Computed values

Task: estimate the r2SCAN+rVV10 result for the reaction NH3(g) → NH2* + H* (dissociative adsorption; NH2 goes to the Ga atom and H to the N atom) at two bonded surface atoms (bare Ga and bare N) on GaN (10-10) (clean, 1 Mg in nearest like top-layer site not bonded to reaction site) (periodic surface cell, 1.32 nm²) (remark: the adsorbed state is at another site).
Answer: zero-point vibrational energy (ZPVE) correction to the barrier height, measured from the adsorbed state -0.15 eV and zero-point vibrational energy (ZPVE) correction to the adsorption energy of the reactant before it reacts 0.12 eV

Q: What does r2SCAN+rVV10 give for the reaction O-Si(OEt)3* + H2O2 → O-Si(OEt)2(OOH)* + EtOH (co-reactant's ligand exchange; following O-H* + Si(OEt)4 → O-Si(OEt)3* + EtOH; the grafted Si is bonded to one O of the surface) on (101) face of α-cristobalite (SiO2) bearing 4.9 single silanols (≡Si–OH) per square nanometre (slab area 1.63 nm² per cell)?
A: The ΔZPE (adsorbed reactants → transition state) is -0.02 eV, the zero-point energy of the transition state relative to that of the isolated reactants is 0.06 eV, the ΔZPE of adsorption prior to reaction is 0.08 eV and the ZPE(separated products) − ZPE(separated reactants) is 0.01 eV.

Task: estimate the r2SCAN+rVV10 result for the etch step (*Ge)SiF3 + HF(g) → *GeH + SiF4(g) (HF breaking the last Si-Ge back bond) on slab of Ge(111) whose top-layer atoms are each capped with one H (supercell cross-section 1.25 nm²).
Answer: ZPE correction to Ea (adsorbed state → TS) -0.11 eV, ZPE(TS) − ZPE(separated reactants) -0.06 eV, zero-point vibrational energy (ZPVE) correction to the pre-reaction adsorption energy 0.06 eV and ZPE(separated products) − ZPE(separated reactants) 0.02 eV

Task: estimate the r2SCAN+rVV10 result for the reaction SiH3CH3(g) → SiH3* + CH3* (dissociative adsorption) at the two atoms of the upper terrace's last dimer (bare Si and bare Si) on Si(001)-(2×1) with SB steps having rebonded edges and H passivation away from the reaction site (periodic surface cell, 4.73 nm²) (remark: a bare dimer is flat rather than buckled in some state).
Answer: zero-point vibrational energy (ZPVE) correction to the barrier height, measured from the adsorbed state -0.06 eV, ΔZPE of the transition state relative to the separated reactants -0.04 eV, zero-point vibrational energy (ZPVE) correction to the adsorption energy of the reactant before it reacts 0.02 eV and ΔZPE of reaction (separated reactants → product) 0.03 eV

Q: What does r2SCAN+rVV10 give for the reaction O-H* + (O)2InMe* → (O)3In* + CH4 (later ligand exchange; following O-H* + InMe3 → O-InMe2* + CH4 and then O-H* + O-InMe2* → (O)2InMe* + CH4; the grafted In is bonded to three O of the surface) on hydroxylated cubic bixbyite In2O3(111) with 3.4 bridging OH groups per nm² (periodic surface cell, 1.78 nm²) (remark: charge probably enters the slab's conduction band, so it's sensitive to the k-mesh and method; the saddle covers only a later part of the step)?
A: The ZPE contribution to the activation energy is -0.13 eV.

Q: What does r2SCAN+rVV10 give for the reaction 2 N (adatoms) → N2(g) (desorption of a group V dimer) at two adatoms in neighbouring hollows (bare N and bare N) on clean GaN(0001) with N adatoms, strained by −1.5% in its plane (not counting the cost of moving one adatom there from the 2×2 pattern, 1.02 nm² cell) (remark: a structure isn't fully relaxed; its electronic state is in doubt; the path was followed in a higher electronic state)?
A: The zero-point vibrational energy correction to Ea, relative to an intermediate is -0.06 eV.

Q: What does r2SCAN+rVV10 give for the ligand transfer F* + CCl4 → Cl* + CFCl3, which hands Cl to a top Al atom (originally bonded to 4 F and 2 O) on amorphous AlOF (a-AlOF) (1.39 nm^2 surface supercell) (remark: one site of one small amorphous model; the starting site has a lower form)?
A: The ΔZPE of activation from the adsorbed state is -0.01 eV, the zero-point correction to the apparent activation barrier, measured from the separated reactants is 0.01 eV, the ΔZPE_ads (before reaction) is 0.02 eV and the ΔE_ZPE for the reaction, from isolated reactants to isolated products is 0.01 eV.

Task: estimate the r2SCAN+rVV10 result for the reaction PH2C(CH3)3(g) → PHC(CH3)3* + H* (dissociative adsorption; PHC(CH3)3 goes to the Al atom and H to the As atom) at two bonded surface atoms (bare Al and bare As) on clean AlAs(110) (1.36 nm² cell).
Answer: ΔZPE (adsorbed reactants → transition state) -0.12 eV, zero-point energy of the transition state relative to that of the isolated reactants -0.09 eV, ΔZPE of adsorption prior to reaction 0.03 eV and ΔZPE of reaction from the separated reactants to the product -0.03 eV

Task: estimate the r2SCAN+rVV10 result for the reaction OMe* + H* → MeOH (ligand's removal by adsorbed hydrogen; following MeOH → OMe* + H*) on unpassivated Ta(110) surface (periodic surface cell, 1.23 nm²).
Answer: ZPE contribution to the activation energy -0.01 eV and ZPE correction to the reaction energy, with separated products as the final state 0.06 eV

Q: What does r2SCAN+rVV10 give for the etch step CHF3(g) → CHF2 (on 3 Re) + F (on 1 Re) (CHF3 breaking its C-F bond) on (0001)-oriented rhenium with a clean surface (1.05 nm^2 surface supercell)?
A: The ΔZPE of activation from the adsorbed state is -0.13 eV, the zero-point correction to the apparent activation barrier, measured from the separated reactants is -0.13 eV, the ΔZPE_ads (before reaction) is 0.01 eV and the ΔZPE of reaction (separated reactants → product) is -0.13 eV.

Task: estimate the r2SCAN+rVV10 result for the ligand transfer F* + BF2Cl → Cl* + BF3, which hands Cl to a top Hf atom (originally bonded to 6 F) on HfF4 (100) (1.52 nm^2 surface supercell).
Answer: ΔZPE of activation from the adsorbed state 0.00 eV, zero-point correction to the apparent activation barrier, measured from the separated reactants 0.04 eV, ΔZPE_ads (before reaction) 0.04 eV and ΔE_ZPE for the reaction, from isolated reactants to isolated products 0.02 eV

Task: estimate the r2SCAN+rVV10 result for the ligand transfer F* + AlCl2(CH3) → Cl* + AlFCl(CH3), which hands Cl to a top Zr atom (originally bonded to 6 F) on beta-ZrF4 (-111) (1.80 nm^2 surface supercell).
Answer: ΔZPE of activation from the adsorbed state -0.01 eV, zero-point correction to the apparent activation barrier, measured from the separated reactants 0.06 eV, ΔZPE_ads (before reaction) 0.07 eV and ΔE_ZPE for the reaction, from isolated reactants to isolated products 0.00 eV